DFT results

According to r²SCAN+SOC, holes in orthorhombic SrLaGa<sub>3</sub>O<sub>7</sub> in Cmm2, #35 has a Seebeck coefficient at 600 K (doping 1e+18 per cm³) of 740 μV/K, a Seebeck coefficient at 600 K (doping 1e+19 per cm³) of 542 μV/K, a Seebeck coefficient at 600 K (doping 1e+20 per cm³) of 346 μV/K and a Seebeck coefficient at 600 K (doping 1e+21 per cm³) of 162 μV/K.
At the DFT (r2SCAN) level, orthorhombic Pr<sub>2</sub>Cu<sub>2</sub>O<sub>5</sub> in Pbam, #55 (at 300 K) shows a lattice thermal conductivity of 2.7 W/(m K), an isotopically pure lattice thermal conductivity of 2.7 W/(m K), a lattice thermal conductivity in 100 nm grains of 2.3 W/(m K), a lattice thermal diffusivity of 0.96 mm²/s, an isochoric heat capacity of 2.84 MJ/(m³ K) and a heat capacity weighted anharmonic linewidth percent of frequency of 4.5.